{"compound": "BiSc₆Se₂S₃", "space_group": "No. 12", "method": "DFT-r2SCAN", "orbital-resolved DOS at E_F for Bi 6s (eV⁻¹ per Bi atom)": 0.004, "orbital-resolved DOS at E_F for Bi 6p (eV⁻¹ per Bi atom)": 0.13, "orbital-resolved DOS at E_F for Sc 3d (eV⁻¹ per Sc atom)": 0.72, "orbital-resolved DOS at E_F for Se 4p (eV⁻¹ per Se atom)": 0.055, "orbital-resolved DOS at E_F for S 3p (eV⁻¹ per S atom)": 0.034}
{"compound": "Ba₂Ga₇Si", "space_group": "No. 115", "method": "DFT-r2SCAN", "electronic DOS at the Fermi energy [per eV per atom]": 0.24}
{"compound": "CoTcCl6", "space_group": "C2/m", "method": "r2SCAN+U+rVV10", "energy separation to the next valence band of the same spin [eV]": 0.02}
{"compound": "Mg₂Rh", "space_group": "No. 189", "method": "DFT-r2SCAN", "reflectance at 450 nm [%]": 55, "reflectance at 550 nm [%]": 56, "reflectance at 633 nm [%]": 58, "reflectance at 650 nm [%]": 58}
{"compound": "LaAgAuSi₂", "space_group": "No. 119", "method": "DFT-r2SCAN", "ε″ (interband, 0.5 eV)": 5.3, "ε″ (interband, 0.75 eV)": 26, "ε″ (interband, 1 eV)": 34, "ε″ (interband, 1.25 eV)": 22, "ε″ (interband, 1.5 eV)": 16, "ε″ (interband, 2 eV)": 16}
{"compound": "La₃Al₄Si₄", "space_group": "No. 71", "method": "DFT-r2SCAN", "ε″ (interband, 3 eV)": 14, "ε″ (interband, 5 eV)": 7.8}
{"compound": "C8H8O2Se", "space_group": "P-1", "method": "r2SCAN+rVV10", "mean atoms-in-molecules (AIM) charge on C [e]": 0.14, "mean atoms-in-molecules (AIM) charge on H [e]": 0.04, "mean atoms-in-molecules (AIM) charge on O [e]": -1.12, "mean atoms-in-molecules (AIM) charge on Se [e]": 0.81}
{"compound": "Cu(IO₃)(OH)", "space_group": "No. 62", "method": "r2SCAN+rVV10", "Neel temperature [K]": 26, "mean-field ordering temperature [K]": 93, "paramagnetic Curie–Weiss temperature [K]": -81, "magnon bandwidth W [meV]": 51, "maximum spin-wave velocity [km/s]": 24, "min. magnon speed [km/s]": 3.3}